First-principles data

| compound | system | theory | remark | result |
|---|---|---|---|---|
| free-standing Hf0.5Zr0.5O2 slab (parent phase: non-polar orthorhombic Pbcn, orientation: (001), cation layers: 6) | indices in the a, b, c = 5.0, 5.7, 5.2 Å setting, Hf/Zr alternating plane by plane, after adsorption of 2 H2O per side per 28 Å² cell | r²SCAN+rVV10 | not checked against measurements | mean bond length of O bound to 3 cations (at the surface) 2.09 Å; mean Bader charge of O bound to 3 cations (at the surface) -1.33 e; mean bond length of OH bound to 1 cation (at the surface) 2.05 Å; mean Bader charge of OH bound to 1 cation (at the surface) -0.68 e; mean bond length of OH bound to 2 cations (at the surface) 2.13 Å; mean Bader charge of OH bound to 2 cations (at the surface) -0.69 e |
| a free-standing (101) film of 8 cation layers cut from polar orthorhombic (Pca21) HfO2 | polar axis c, with 3 H2O taken up on each face per 36 Å² cell | r²SCAN+rVV10 | not checked against measurements; it may have no barrier to the lower form; only metastable | mean bond length of O bound to 3 cations (at the polarization's positive face) 2.10 Å; mean Bader charge of O bound to 3 cations (at the polarization's positive face) -1.30 e; mean bond length of OH bound to 1 cation (at the polarization's positive face) 2.10 Å; mean Bader charge of OH bound to 1 cation (at the polarization's positive face) -0.71 e; mean bond length of OH bound to 2 cations (at the polarization's positive face) 2.27 Å; mean Bader charge of OH bound to 2 cations (at the polarization's positive face) -0.70 e |